Calculated properties

C$_{14}$H$_4$S$_{12}$ (P$\bar{1}$, No. 2)
functional: r2SCAN+D3(BJ)
remark: without LO-TO splitting
highest phonon wavenumber at q = 0 (without LO–TO splitting): 3177 cm^-1

LaAu$_2$Cd$_2$ (I4/mmm, No. 139)
functional: HSE06
incompressibility: 78 GPa

MgScAlTe4 (I-4), -0.5% uniaxial strain along [110]
functional: WC
calculated minimum vertical band gap: 1.587 eV

TaFe$_4$Hg (F$\bar{4}$3m, No. 216), at the lattice parameters of TaFe$_4$Zn
functional: HISS
D(E) averaged from about 0.2 eV below to about 0.2 eV above E$_F$: 0.423 states/eV per atom
DOS spin polarization near E$_F$: -30.75 %
maximum atom-resolved spin moment: 3.064 Bohr magnetons

AuIn (P2$_1$/m, No. 11)
functional: HISS
calculated band-gap energy: 0.00 eV
experimental value: AuIn (phase not stated): band gap 0 eV (a metal, no gap)

Mg$_5$Ag$_6$Cd (Immm, No. 71)
functional: PBEsol
D(E) averaged from about 0.4 eV below to about 0.4 eV above E$_F$: 0.271 states/eV per atom
arithmetic mean of the Voigt and Reuss shear moduli: 33.85 GPa
isotropic Young's modulus in the Voigt–Reuss–Hill (VRH) scheme: 88.56 GPa
VRH Poisson's ratio: 0.308
longitudinal acoustic velocity (polycrystalline average): 4.211 km s⁻¹
S-wave velocity of the polycrystalline material: 2.218 km s⁻¹

Zr4N5 (I4/m)
functional: PBEsol
calculated band-gap energy: 0.00 eV

1T-Nb$_2$CS$_2$, shear strain of +0.75% between the [1$\bar{1}$00] and [0001] directions
functional: r2SCAN+D3(BJ)
mean NN distance: 2.334 Å
min. C–1NN distance: 2.232 Å
longest C–neighbour distance in the first coordination sphere: 2.233 Å

ScGa (Pnma, No. 62)
functional: r2SCAN
formation energy from the elements: -0.70 eV per atom

Ta$_3$Zr$_2$CN$_4$ (P3m1, No. 156)
functional: PET-OMat-S (machine-learned potential)
formation energy from the elements: -1.09 eV per atom

FeBi$_2$F$_8$ (C2/m, No. 12), under biaxial strain of +0.5% in the (001) plane
functional: HSE06
longest Bi–neighbour distance in the first coordination sphere: 2.831 Å
(001) out-of-plane strain: -0.518 %

La$_2$Au$_4$AgSn$_3$ (P$\bar{4}$m2, No. 115)
functional: PBEsol
formation energy from the elements: -0.60 eV per atom